* Mo(110) (bare) versus SiOCH, represented by methylated amorphous SiO2 with 2.8 Si–CH3 and 1.4 OH per nm², initial uptake of bis(ethylcyclopentadienyl)ruthenium with no inhibitor, 10 Pa precursor partial pressure: transition-state theory on rev-vdW-DF2//r2SCAN+rVV10 (no better than guessing on published processes) (remark: this method missed its lab check on sticking probabilities; first steps on ideal surfaces, not a film's selectivity; one patch of a glass that a learned potential made; the limits are for a further step that takes 1 s or no time; the slab may have a lower form; this approach missed its lab check on selectivity; uptake on Mo(110) may be too high; uptake on SiOCH may be too high) lower limit of log10 of the uptake rate on Mo(110) over that on SiOCH (150 °C) 19.1, upper limit of log10 of the uptake rate on Mo(110) over that on SiOCH (150 °C) 22.0